Simulation summary

With GAM, we obtain for In7GaP2As6 (Pmm2) ((001) plane strained biaxially by -1%) an energy relative to the unstrained structure of 1.464 meV atom⁻¹ and an average in-plane stress (tensile positive) of -0.781 GPa.